initially bare Cu2O(111) surface at HBr coverage of 0.8 nm⁻², surface unit cell of 1.24 nm² by rev-vdW-DF2//r2SCAN+rVV10 (remark: a rebuilt layer, which a real surface needn't reach; its electronic state is in doubt) => ΔV_vac relative to the unmodified surface, referenced to the bulk-like potential in the slab interior -0.09 eV
Ti5Si3(0001) slab with Si/Ti termination and a SiF adsorbate layer, 1.44 nm² surface supercell by rev-vdW-DF2 => work function at an adsorbate density of 9.7 nm⁻² 6.52 eV, Δq_Bader per adsorbate (mean, negative for electron gain) at 9.7 nm⁻² -0.22 e, work function at an adsorbate density of 12.5 nm⁻² 6.50 eV, Δq_Bader per adsorbate (mean, negative for electron gain) at 12.5 nm⁻² -0.21 e, work function at an adsorbate density of 13.2 nm⁻² 6.33 eV, Δq_Bader per adsorbate (mean, negative for electron gain) at 13.2 nm⁻² -0.22 e